Within r2SCAN meta-GGA, an O atom (bonded to 2 In and 1 Ga; 3.06 Å from the defect) at an O vacancy holding one H (charge -1; as H on metal; the missing O was bonded to 3 In and 1 Ga; nearest metals In at 1.6 Å, In at 1.8 Å, In at 2.2 Å, Zn at 3.5 Å and Ga at 3.6 Å) in non-crystalline InGaZnO4 (remark: not checked against measurements; a learned potential made the glass; metals trap two of the electrons, and in HSE06 such forms are almost never as stable as charge +1; without the cell's charged background, about 0.2 eV higher per unit of positive charge; with the core hole its sign may differ) is found to have an initial-state ΔBE(O 1s) vs. the O mean in the defect-free film of -0.27 eV and an initial-state contribution to the O 1s binding energy shift, referenced to the same atom with no defect present of -0.11 eV.